Computed values

When Hf3ZrN4 [R-3m] is calculated with GGA-PBE, the DOS within ~0.2 eV of E$_F$ is 0.297 states/eV per atom.
When the LuSbZr (100) surface [I4/mmm, no. 139] (slab thickness = 8.5 Å) is calculated with GGA-PBE, the DOS within ~0.2 eV of E$_F$ is 1.163 states/eV per atom.
We ran GGA-PBEsol on a thin (0001)-oriented layer of Si$_2$W (thickness ~9 Å, V replacing the outermost W atoms) and found that its DOS within ~0.2 eV of E$_F$ is 0.610 states/eV per atom, its spin polarization near the Fermi level is -19.62 % and its maximum spin magnetic moment on a single atom is 0.698 Bohr magnetons.
We ran WC on the Ge$_2$Pd$_2$Sr (100) surface [I4/mmm, no. 139] (slab thickness = 6.5 Å) and found that its DOS within ~0.2 eV of E$_F$ is 0.492 states/eV per atom.
We ran GGA-PBEsol on AlCTi$_2$ MAX phase [P6$_3$/mmc, no. 194] and found that its DOS within ~0.2 eV of E$_F$ is 0.342 states/eV per atom.
We ran optB86b-vdW on a freestanding sheet of 1T-Te$_2$V [P$\bar{3}$m1, no. 164] (layer count 1) and found that its DOS within ~0.2 eV of E$_F$ is 0.699 states/eV per atom, its spin polarization near the Fermi level is -22.52 % and its maximum spin magnetic moment on a single atom is 0.610 Bohr magnetons.
When GaMgY [P$\bar{6}$2m, no. 189] is calculated with r²SCAN (remark: doubtful), the DOS within ~0.2 eV of E$_F$ is 0.152 states/eV per atom.
We ran PBE+D3(BJ) on α-Sn [Fd$\bar{3}$m, no. 227] (remark: doubtful) and found that its DOS within ~0.2 eV of E$_F$ is 0.058 states/eV per atom.
When AlTb$_3$ [Pm$\bar{3}$m, no. 221] is calculated with GGA-PBE, the DOS within ~0.2 eV of E$_F$ is 4.191 states/eV per atom, the mean Fermi velocity ⟨v$_F$⟩ is 0.785 10⁵ m/s, the spin polarization near the Fermi level is -72.32 % and the maximum spin magnetic moment on a single atom is 5.741 Bohr magnetons.
When the Ge$_4$MnNb (100) surface [C2/m, no. 12] (slab thickness = 16.8 Å) is calculated with GGA-PBE, the DOS within ~0.2 eV of E$_F$ is 0.491 states/eV per atom, the spin polarization near the Fermi level is 2.84 % and the maximum spin magnetic moment on a single atom is 2.225 Bohr magnetons.
When AlCoRhTi [P4mm, no. 99] is calculated with GGA-PBE, the DOS within ~0.2 eV of E$_F$ is 0.625 states/eV per atom and the mean Fermi velocity ⟨v$_F$⟩ is 2.677 10⁵ m/s.
When the (11-20) surface of NaMoO2 [R-3m] (4.2 Å film) is calculated with r²SCAN, the DOS within ~0.2 eV of E$_F$ is 0.515 states/eV per atom.